Be1 Cd3 Se2 Te2 (Cmm2, no. 35)
functional: r²SCAN
remark: without LO-TO splitting
top zone-centre optical mode: 407 cm^-1

KAuS3 (C2/c)
functional: PET-OMat-S (machine-learned potential)
remark: without LO-TO splitting
top zone-centre optical mode: 420 cm^-1

Pd1 Pt3 (I4/mmm, no. 139), (001) biaxial strain, ε = -1.5%
functional: PET-OMAD-S (machine-learned potential)
remark: without LO-TO splitting
top zone-centre optical mode: 208 cm^-1

Cu2 O2 Sr1 (I4_1/amd, no. 141), uniaxial strain ε = +1% along [001]
functional: r²SCAN
remark: without LO-TO splitting
top zone-centre optical mode: 606 cm^-1

ordered Nb0.25Ta0.75 (P4_2/mmc, no. 131)
functional: PET-MAD-S 1.6 (machine-learned potential)
remark: without LO-TO splitting
top zone-centre optical mode: 220 cm^-1

Pd1 Ti8 (I4/mmm, no. 139)
functional: GGA-PBEsol
remark: without LO-TO splitting
top zone-centre optical mode: 263 cm^-1

Al1 In2 P1 Sb2 (I-4m2, no. 119)
functional: DFT-LDA
remark: without LO-TO splitting
top zone-centre optical mode: 335 cm^-1

C2 Sb1 V4 Zn1 (P-6m2, no. 187)
functional: SevenNet-0 (machine-learned potential)
remark: without LO-TO splitting
top zone-centre optical mode: 551 cm^-1

Ca1 Cu2 In1 S4 (I-42m, no. 121)
functional: vdW-DF-cx
remark: without LO-TO splitting
top zone-centre optical mode: 334 cm^-1

Pt2AuCu3 (P4/mmm)
functional: r²SCAN
remark: without LO-TO splitting
top zone-centre optical mode: 206 cm^-1

L12 Pt3In (Pm-3m, no. 221), uniaxial strain ε = +0.75% along [111]
functional: HSE
remark: without LO-TO splitting
top zone-centre optical mode: 185 cm^-1

Hf2 S10 Sn3 (P-3m1, no. 164), sheared by +5.4% between the [11-20] and [0001] axes
functional: MACE-MPA-0+D3(BJ) (machine-learned potential)
remark: without LO-TO splitting
top zone-centre optical mode: 352 cm^-1

ordered Cd0.5Zn0.5PbBi2 (I-4, no. 82)
functional: PET-OMAD-S (machine-learned potential)
remark: without LO-TO splitting
top zone-centre optical mode: 165 cm^-1

B2 NiMn, uniaxial strain ε = +3% along [111]
functional: MACE-MPA-0 (machine-learned potential)
remark: without LO-TO splitting
top zone-centre optical mode: 227 cm^-1

ordered In0.5Ga0.5P0.25Sb0.75 (P3m1, no. 156), uniaxial strain ε = -1.6% along [0001]
functional: r²SCAN
remark: without LO-TO splitting
top zone-centre optical mode: 318 cm^-1

As1 B2 P1 (P-4m2, no. 115)
functional: HSE
remark: without LO-TO splitting
top zone-centre optical mode: 785 cm^-1